Mg–V_O pair (threefold O site) in HfO2 at Δμ(O) = −4.5 eV by VASP (PBEsol, Makov-Payne) → thermal trap depth of the first electron 0.669 eV, effective U 0.572 eV, E_bind 1.79 eV